CsOH·2H2O(100) slab [#29], outermost layer OH, subsurface H and OH, from the bulk band edges by hybrid DFT (HSE06) -> electron affinity χ 1.1 eV